{"compound": "Ni17S18", "space_group": "R-3m, #166", "method": "HSE06 hybrid DFT", "theoretical band gap E_g [eV]": 0.00}
{"compound": "ordered CaMg1.5Zn0.5", "space_group": "R-3m, #166", "method": "r2SCAN meta-GGA", "electronic DOS at the Fermi energy [per eV per atom]": 0.62}
{"compound": "Cr2Pt9Ag", "space_group": "P4/mmm, #123", "method": "r2SCAN meta-GGA", "average Bader charge of Cr [e]": 1.20, "average Bader charge of Pt [e]": -0.30, "average Bader charge of Ag [e]": 0.32}
{"compound": "La2Pt4Al3Ge", "space_group": "P-4m2, #115", "method": "r2SCAN meta-GGA", "unscreened plasma energy of the conduction electrons [eV]": 4.32, "minimum unscreened plasma energy over polarizations [eV]": 2.49, "lowest volume plasmon energy E_p [eV]": 13.68, "Q_LSP (−ε′/ε″) at 633 nm": 0.43, "solar absorptance α_s (opaque) [%]": 39, "daylight transmission at 10 nm thickness [%]": 34}